{"formula": "a parallel bilayer of CdI2-type PbCl2 on InSe in AbbA CaB stacking", "case": "sites lettered from the bottom, anions in capitals, strained to a common lattice", "xc": "optB86b-vdW", "remark": "not checked against measurements; sensitive to the choice of valence shells", "stacking energy relative to AbbA BcA [meV per unit cell]": -7.83, "vertical separation between the closest atomic planes of neighboring layers [angstrom]": 2.901}
{"formula": "amorphous HfO2 with 6.7×10¹⁴ OH/cm²", "case": "inhibitor layer of 2,2,6,6-tetramethyl-3,5-heptanedione (enol) (bound by Hthd + OH* → C11H19O2* + H2O), 1.19 nm² periodic slab, molecular surface concentration 0.8 nm⁻²", "xc": "r2SCAN+rVV10", "remark": "one patch of a glass that a learned potential made", "fractional surface coverage by the molecules' van der Waals spheres": 0.46, "maximum pinhole diameter [angstrom]": 5.1, "average layer height above the surface, taken at the molecules' uppermost atoms [angstrom]": 4.9}